Computed values

Calculations on W4IrPt3 (Fmm2) (-0.8% uniaxial strain along [010]) with r2SCAN yield a DOS near E_F (about ±0.2 eV) of 0.489 states/eV per atom, an E_strained − E_unstrained of 1.781 meV/atom and a longitudinal stress in uniaxial tension (+) or compression (−) of -4.654 GPa.
With PET-OMat-S (machine-learned potential), we obtain for CrTiP (P-62m) ((0001) plane strained biaxially by +2.4%, remaining dimensions unchanged) an E_strained − E_unstrained of 22.54 meV/atom and a mean in-plane stress σ_∥ (positive = tensile) of 10.92 GPa.